Computed values

Q: What does r2SCAN+rVV10 give for SiH3(NEt2) adsorbed on bare Co(0001) (coverage 1.19 per nm², intact) (remark: partly dissociated, with a bond stretched by over 18%; at best metastable, as a reacted form is lower in r2SCAN+rVV10)?
A: The E_def(surface) is 0.16 eV, the ΔE_def of the adsorbate is 2.08 eV, the interaction energy between the distorted adsorbate and distorted surface is -4.73 eV and the nonlocal dispersion contribution to the adsorption energy is -0.71 eV.

Q: What does ωB97M-V/SMD//B3LYP-D4 give for aqueous Ge-O scission with OH⁻ as the etching species (GeCl₃-OGeH₃ cluster for GeO₂) (associative pathway, 3 additional explicit waters, etchant concentration 1 mol/L) (remark: this method missed its lab check)?
A: The electronic energy of the pre-reaction complex with respect to the separated reactants is -25.8 kJ mol⁻¹, the electronic energy of TS1 (Ge–O bond formation and H transfer) relative to the separated reactants is -24.7 kJ mol⁻¹, the E_el(INT1, adduct) − E_el(separated reactants) is -145.6 kJ mol⁻¹, the electronic energy change from the separated reactants to the second transition state, in which a new Ge–O bond is formed is -124.6 kJ mol⁻¹, the INT2 (adduct) electronic energy relative to infinitely separated reactants is -134.1 kJ mol⁻¹ and the third transition-state electronic energy for 2 hydrogen transfers, referenced to infinitely separated reactants is -99.1 kJ mol⁻¹.

Task: estimate the transition-state theory on ωB97M-V//r2SCAN+rVV10 result for the reaction O-[C3H9Si]* + Ta(NMe2)5 → O-Ta(NMe2)4* + [C3H9Si]NMe2 (Ta(NMe2)5 = pentakis(dimethylamido)tantalum) at a full inhibitor layer of (dimethylamino)trimethylsilane (bound by SiMe3(NMe2) + H* → SiC3H9* + C2H7N; 2.8 per nm²) on amorphous SiO₂ with 4.1×10¹⁴ OH/cm² (1.45 nm² slab cell, gas phase at 10 Pa) (remark: not checked against measurements; from a constrained structure, not a true saddle; one patch of a glass that a learned potential made; the final products' energy is unknown; the slab has a lower form; with estimated vibrations).
Answer: common logarithm of the net per-site reaction rate in s⁻¹ at 150 °C, competition from other reactions ignored -35.4, common logarithm of the net per-site reaction rate in s⁻¹ at 250 °C, competition from other reactions ignored -29.2 and common logarithm of the net per-site reaction rate in s⁻¹ at 350 °C, competition from other reactions ignored -25.0

Task: estimate the r2SCAN + Boltzmann transport result for C49 HfSi₂ (remark: this method missed its lab check).
Answer: phonon-limited electron mean free path at 295 K along the a axis, calculated as ρλ divided by the phonon-limited resistivity 14.3 nm, λ_b at 295 K, electron mean free path from (ρλ)_b/ρ_ph,b 11.3 nm, c-axis electron mean free path at 295 K, ρλ/ρ_ph 14.1 nm, a-axis electron mean free path at 295 K (current-weighted average) 16.0 nm, current-weighted electron MFP along b at 295 K 12.2 nm and current-weighted electron mean free path along the c axis at 295 K 15.5 nm

Task: estimate the transition-state theory with Eckart tunneling on r2SCAN-D4//ωB97X-D3(BJ) result for the ligand-exchange pathway from SiH₂Cl₂ + AlH₃ to SiH₃Cl + AlH₂Cl in the gas phase (remark: not checked against measurements; overstated, as the saddle lies below the reactants).
Answer: log10 of the high-pressure-limit rate constant (cm³ molecule⁻¹ s⁻¹) at 100 °C -12.1, log10 of the high-pressure-limit rate constant (cm³ molecule⁻¹ s⁻¹) at 200 °C -12.3, log10 of the high-pressure-limit rate constant (cm³ molecule⁻¹ s⁻¹) at 300 °C -12.4 and log10 of the high-pressure-limit rate constant (cm³ molecule⁻¹ s⁻¹) at 400 °C -12.5

Task: estimate the HSE06 (relaxed in HSE06) result for interstitial H₂ in an amorphous In–Ga–Zn oxide with atomic ratio In:Ga:Zn = 5:1:6 (n-type limit with E_F at the CBM, vs. H₂ gas) (remark: a learned potential made the glass; not checked against measurements).
Answer: standard deviation of the formation energy across sites next to voids where H₂ remains intact (q = 0) 0.13 eV

Task: estimate the ωB97M-V//ωB97X-D3(BJ) result for the gas-phase dissociation Rh(CO)(CNMe)⁺ → Rh(CNMe) + CO⁺ (CNMe: methyl isocyanide) (remark: not checked against measurements; a ground state's spin is unsure).
Answer: dissociation energy at 0 K 9.06 eV

Q: What does RPBE//rev-vdW-DF2 give for the decomposition of chemisorbed or physisorbed CH₃CH₂CH₂C to surface-bound CH₃CH₂CHC and H on Ni/Si-terminated NiSi(111)?
A: The transition-state energy relative to the adsorbed reactant is 0.86 eV.

Q: What does transition-state theory on HSE06-D3(BJ)//r2SCAN+rVV10 give for the reaction N-H* + BCl3 → N-BCl2* + HCl on amorphous Si₂N₂O with surface coverages of 1.7 nm⁻² for NH₂, 3.4 nm⁻² for OH and 3.4 nm⁻² for NH (1.18 nm² slab cell, gas phase at 10 Pa) (remark: r2SCAN+rVV10 missed its lab check on sticking probabilities; includes a surface proton's move; its edge-sharing tetrahedra may be unusually reactive; one patch of a glass that a learned potential made; the slab has a lower form; with estimated vibrations)?
A: The Arrhenius activation energy for reaction from the adsorbed state (250 °C) is 0.69 eV and the log k (base 10, k in s⁻¹) for the surface reaction from the adsorbed state at 250 °C is 6.6.

Q: What does r2SCAN+rVV10 on rescaled r2SCAN geometries give for fluorine trapped by the aluminum vacancy in RhAl [Pm3̄m] (remark: not checked against measurements)?
A: The log10 of the vacancy concentration per host atom required to trap 50% of the F at 100 °C is -22.9, the log10 of the vacancy concentration per host atom required to trap 50% of the F at 400 °C is -13.1 and the log10 of the vacancy concentration per host atom required to trap 50% of the F at 800 °C is -8.6.

Q: What does transition-state theory on r2SCAN+rVV10 (no better than guessing on published processes) give for the initial uptake of tetrakis(dimethylamido)hafnium after the inhibitor acetylacetone (enol) (100 Pa; a full layer wherever it stays) on bare W(110) versus amorphous Si₃N₄ with surface densities of 4.3 nm⁻² NH₂ and 4.3 nm⁻² NH (under 10 Pa of precursor) (remark: this method missed its lab check on sticking probabilities; first steps on ideal surfaces, not a film's selectivity; one patch of a glass that a learned potential made; the slab has a lower form; this approach missed its lab check on selectivity; uptake on W(110) may be too high)?
A: The base-10 logarithm of the uptake rate on W(110) relative to Si₃N₄ at 150 °C is -20.6, the base-10 logarithm of the uptake rate on W(110) relative to Si₃N₄ at 250 °C is -17.0 and the base-10 logarithm of the uptake rate on W(110) relative to Si₃N₄ at 350 °C is -14.4.

Task: estimate the r2SCAN+rVV10 with PBEsol's Born charges and ε∞ result for perovskite CaTiO3 with 2 La for Ca and 2 Al for Ti in 8 formula units (one quasi-random cell, stress-free, space group P1, pseudocubic axes a ≤ b ≤ c, single domain at 0 K and fixed strain) (remark: this method missed its lab check; the perovskite cell's tilts and polarity may come from its cation order; the cell is polar, so this may be a frozen ferroelectric's response; r2SCAN+rVV10 overestimates undoped CaTiO3's permittivity).
Answer: a-axis large-signal dielectric constant κ for a ±1 MV/cm field swing 80.7, a-axis polarisation induced by a field of 1 MV/cm in the less polarisable sense 6.44 μC/cm², capacitive energy density at an a-axis electric field of 1 MV/cm with the stiffer polarity 2.99 J/cm³, a-axis polarisation induced by a field of 1 MV/cm in the more polarisable sense 7.68 μC/cm² and stored energy density ∫E dP from 0 to 1 MV/cm along a, in the softer sense 3.67 J/cm³

Q: What does r2SCAN+rVV10//rev-vdW-DF2 give for the reaction Cu(C2H5)* → Cu* + C2H5* on Al-terminated θ-CuAl2(001) (remark: the same calculation in rev-vdW-DF2 missed its lab check)?
A: The transition-state energy relative to the adsorbed reactant is 0.47 eV.

Q: What does optB88-vdW//rev-vdW-DF2 give for Mo(C₂H₄)I₃ adsorbed on the Mo (110) facet (remark: the same calculation in rev-vdW-DF2 missed its lab check; some starts fell apart, so it may be short-lived)?
A: The formation energy referenced to solid Mo and gas-phase CH₄, HI and H₂ is -5.44 eV.

Q: What does RPBE//rev-vdW-DF2 give for the reaction Ru(chd)(CO)3* → Ru(cyclo[CH2CHCHCHCHCH])(CO)3* + H* on Ru/Si-terminated CsCl-type RuSi(110) (chd: 1,3-cyclohexadiene) (remark: the barrier may be too low, as DFT didn't follow the whole path)?
A: The TS energy vs. gas-phase reactant is 1.37 eV.

Q: What does r2SCAN+rVV10 on rescaled rev-vdW-DF2 geometries give for an interstitial nitrogen impurity just beneath the (111) face of rhodium (least tightly bound of 6 adsorbed N per cell (10.6 per nm²), incorporated at its most favorable site 2.15 to 4.3 Å into the slab, with the others kept on the surface) (remark: the same calculation in rev-vdW-DF2 missed its lab check on pure metals; the slab may have a lower magnetic state; reference state: metastable, as a structure with two adatoms bonded lies lower)?
A: The energy with respect to surface-adsorbed N is 0.30 eV.

Task: estimate the HSE06 result for a pair made of B substituting for Al and an Al-site vacancy in AlN (charge 0, spin 3/2, about C1 symmetry, nucleus: N with 3 Al at 1.86 to 1.88 Å, 3.51 Å from the atom with the most spin).
Answer: p-orbital spin population in the atom's PAW sphere 0.458 electrons

Q: What does r2SCAN ΔSCF on r2SCAN+rVV10 geometries give for a surface Hf atom (bonded to 6 O, and to O of the adsorbate; 1.5 Å below the adsorbate-free surface's top heavy atom; one of 2 alike) beside the adsorbed product of the step O-H* + Hf(OtBu)4 → O-Hf(OtBu)3* + tBuOH on HfO₂(1̄11) (monoclinic, hydroxylated, 2.3 terminal OH nm⁻² + 2.3 bridging OH nm⁻²) (θ = 0.76 nm⁻²) (remark: its lab check passed, but had no case like this; its calibration, in a metal, may not carry over; the product may have lower forms; less sure for a transition metal in a compound)?
A: The Hf 4f7/2 binding energy (referenced to the vacuum level of the adsorbate-free surface, calibrated to one measured line) is 21.54 eV.

Task: estimate the rev-vdW-DF2//r2SCAN+rVV10 result for the reaction OctSH → C8H17S* + H* (by S-H scission; OctSH = 1-octanethiol) on amorphous Al₂O₃ with 7.2×10¹⁴ OH/cm² (2.22 nm² periodic slab model) (remark: r2SCAN+rVV10 missed its lab check on barriers; one patch of a glass that a learned potential made; the slab has a lower form).
Answer: ΔE‡ (from the adsorbed state) 0.64 eV and ΔE‡ relative to the separated reactants -0.53 eV

Task: estimate the harmonic transition-state theory on r2SCAN+rVV10//rev-vdW-DF2 result for decomposition of surface-bound SiN to N* and Si* on Si-terminated NiSi₂ (111) (remark: the same calculation in rev-vdW-DF2 missed its lab check on barriers; the surface itself rearranges).
Answer: log10 k_f(200 °C) in s⁻¹ -1.3, log10 k_f(300 °C) in s⁻¹ 1.1, log10 k_f(400 °C) in s⁻¹ 2.8 and log10 k_b (s⁻¹ per site, unit coverages) at 300 °C 10.2

Q: What does ωB97X-D3(BJ) give for gaseous Zr(SiH3)(OMe)3 (name: trimethoxo(silyl)zirconium)?
A: The d(Zr–Si) is 2.736 angstrom, the zirconium–oxygen distance (centre to ligand) is 1.916 angstrom, the θ(O–Zr–O) is 114 °, the O-Zr-Si bond angle (min.) is 104 ° and the ∠(O–Zr–Si)_max is 105 °.

Q: What does ωB97M-V/SMD//B3LYP-D4 give for aqueous Si-O scission with H₂F₃⁻ as the etching species (SiF₃-OSi(OH)₃ cluster for SiO₂) (associative pathway, 3 additional explicit waters, etchant concentration 1 mol/L) (remark: this method missed its lab check)?
A: The free-energy change at 25 °C on going from the separated reactants to the fourth transition state (in which Si–O breaks and H is transferred) is -30.3 kJ mol⁻¹ and the G(product complex) − G(separated reactants) at 25 °C is -67.0 kJ mol⁻¹.

Q: What does LDA give for perovskite SrTiO3 with 1 Na for Sr and 1 F for O in 4 formula units (lowest arrangement found, stress-free, space group Cm, pseudocubic axes a ≤ b ≤ c) (remark: not checked against measurements; omits the quantum motion that keeps real SrTiO3 non-polar; includes local shifts around the defects)?
A: The average polar displacement of Ti along a is 0.071 angstrom, the mean polar off-centring of titanium along the b axis is 0.000 angstrom and the average polar displacement of Ti along c is 0.074 angstrom.

Q: What does r2SCAN ΔSCF give for an O atom (neighbours Ga at 1.91 Å (which has 3 O), Zn at 2.02 Å (4 O), Zn at 2.07 Å (4 O), Zn at 2.08 Å (4 O); 2.74 Å from the defect) at an O vacancy (charge 0; the missing O was bonded to 2 Ga and 1 Zn; nearest metals Ga at 1.4 Å, Ga at 1.5 Å, Zn at 2.8 Å, In at 2.9 Å and In at 3.4 Å) in amorphous InGaZnO4 (remark: not checked against measurements; a learned potential made the glass; includes a lasting rearrangement of the glass)?
A: The XPS chemical shift ΔE_b of the O 1s level relative to its mean in the defect-free film is -0.34 eV.

Task: estimate the r2SCAN+rVV10 result for the reaction 1/2 H2(g) → H(surface) on initially bare Cu(100), after adsorbing 7.9 H per nm² (1.01 nm² cell) (remark: this method missed its lab check; a rebuilt layer, which a real surface needn't reach).
Answer: mean ΔE_rxn from zero up to this coverage -0.26 eV and average reaction energy from 3.9 per nm² to this coverage -0.26 eV

Q: What does RPBE//r2SCAN+rVV10 give for an inhibitor layer of diethyl sulfide (bound by Et2S → C2H5S* + C2H5*) on clean Ru(0001) (1.57 nm² periodic slab model) (remark: r2SCAN+rVV10 missed its lab check on layers' densities and losses; this form may be reached only by further steps)?
A: The θ_sat, until sites run out or further molecules gain over 1.7 eV less than the first is 2.5 molecules per nm².

Task: estimate the r2SCAN+rVV10 result for Hf₀.₅Zr₀.₅O₂ (tetragonal, P42/nmc, (100) orientation) between the Si-terminated (001) faces of two CoSi₂ electrodes shorted together (8 cation planes thick, ordered alloy, clamped to the polar phase's lattice, pseudocubic indices, fourfold axis in the plane along the polar phase's long axis, fluorite-type CoSi2 strained to fit the film, abrupt single-domain model) (remark: not checked against measurements; the electrode is strained by up to 5.1%; the film didn't stay uniform, so its phase and any polarization are only the starting ones).
Answer: energy difference ΔE with respect to the equivalent polar-film capacitor 39 meV per formula unit

Task: estimate the r2SCAN result for a pair made of As substituting for Si and O at an interstitial site in 4H-SiC (4H polytype, charge +1, on the Si site with 4 C at 1.88 to 1.89 Å and the C site with 4 Si at 1.88 to 1.90 Å, atom: As with 4 C at 1.89 to 1.93 Å, part of the defect).
Answer: ground-state q_Bader(As) 1.34 e

Task: estimate the PBEsol result for interstitial O at the asymmetric 52.2° grain boundary (3 -4 0)/(2 -11 10) (Σ75) in CsCl-type NiAl (site ranked 128 of 141 from the most stable by a learned potential, 0.81 solute atoms per nm²) (remark: not checked against measurements; may depend on the cell's size).
Answer: E_seg (vs. most stable site in bulk NiAl, negative = bound) -0.11 eV

Q: What does r2SCAN+rVV10 give for Ag3 cluster on H-terminated Si(111) (one H per top Si atom) (lowest-energy flat-lying configuration) (remark: the flat form isn't level)?
A: The d_min(Ag-Ag) in the cluster is 2.62 angstrom, the shortest bond length to surface H is 1.78 angstrom, the net atomic charge summed over the cluster, Bader method is 0.17 e, the Hirshfeld-partitioned net spin moment on the supported cluster is 0.5 μB and the E_adh (vs. isolated cluster at its as-adsorbed geometry, positive if bound) is 1.09 eV.

Task: estimate the HISS result for a regular Si-O bond near the interface of amorphous HfO2 on amorphous SiO2 (1.3 Å into the amorphous SiO2 from interface 1, total charge 0, reaction: Si-O + HF → Si-F + H-O) (remark: one path at one site in one model; an end point may not be fully relaxed; more than one step, with one saddle converged; not checked against measurements).
Answer: reverse energy barrier 0.16 eV

Task: estimate the B3LYP-D4/C-PCM with no outer waters result for the aqueous [RhCl(H₂O)₅]²⁺ ion (octahedral, spin multiplicity 1).
Answer: bond distance between Rh and Cl 2.313 angstrom, shortest Rh–O(water) distance 2.047 angstrom and longest Rh–OH2 bond length 2.100 angstrom